First-principles data

NaFe2PtO4 in P-3m1
functional: r2SCAN+U
shear modulus: 76 GPa
Young's modulus: 196 GPa